DFT-HSE06 gives Au on Ga's site in InGaZnO4 in P2/m (Ga and Zn ordered in rows, charge +1, spin 1/2, about Cs symmetry, nucleus: Au with 5 O at 1.98 to 2.24 Å, part of the defect, 2.24 Å from the atom with the most spin) (remark: transition-metal guests' couplings missed their lab check; the orbital term is left out, and may be large) a ¹⁹⁷Au hyperfine A-tensor eigenvalue closest to zero of 1.04 MHz, a middle-magnitude ¹⁹⁷Au hyperfine A-tensor eigenvalue of -31.8 MHz, a principal component of the ¹⁹⁷Au HFC tensor with the largest absolute value of -44.0 MHz and a core-polarization part of the isotropic ¹⁹⁷Au hyperfine coupling of -37.4 MHz.